TiNbMo₂N₄ in Cm, at 3 GPa
functional: GGA-PBEsol
electronic DOS in a window of about ±0.2 eV centered on the Fermi energy: 0.442 states/eV per atom

Au₂In₃Sb in R3m
functional: GGA-PBEsol
electronic DOS in a window of about ±0.2 eV centered on the Fermi energy: 0.363 states/eV per atom

Mg₂TiGeO₆ in R3, -2% biaxial strain parallel to (0001)
functional: LDA
remark: doubtful: the differences between the cells may be largely numerical noise or rounding
CBM effective mass: 1.50 m0

Na₃AsSe₄ in P-42₁c, (001)-plane biaxial strain: +2.25%, cell clamped out of plane
functional: GGA-PBEsol
CBM effective mass: 0.47 m0

sodium cuprate(III) in Cmc2₁
functional: PBE+D3
remark: doubtful: it includes the strain energy of another functional's geometry
heat of formation: -1.0 eV per atom

AuBiF₄ in Cmmm
functional: GGA-PBE
CBM effective mass: 0.65 m0

V₂WMoS₈ in P-6m2
functional: r²SCAN
magnetic moment per atom: 0.2 μB per atom

tin monoxide, two-dimensional crystal, ε = +3% along the shortest lattice translation, zero transverse strain
functional: GGA-PBEsol
remark: doubtful
hole eff. mass (directional harmonic avg.): 4.819 m0